{"compound": "Sc2Ag2C", "space_group": "R-3m", "method": "r²SCAN", "interband imaginary permittivity ε″ at 0.5 eV": 37, "interband imaginary permittivity ε″ at 0.75 eV": 68, "interband imaginary permittivity ε″ at 1 eV": 27, "interband imaginary permittivity ε″ at 1.25 eV": 15, "interband imaginary permittivity ε″ at 1.5 eV": 10, "interband imaginary permittivity ε″ at 2 eV": 18}
{"compound": "Sc2Ni6Si", "space_group": "C2/m, #12", "method": "r²SCAN", "interband imaginary permittivity ε″ at 3 eV": 13, "interband imaginary permittivity ε″ at 5 eV": 6.9}